Calculated properties

[DFT (LDA)] cubic ordered Ba0.25Sr0.75Te in Pm-3m, no. 221: energy of mixing from BaTe and SrTe in the Fm-3m structure = 20.64 meV/atom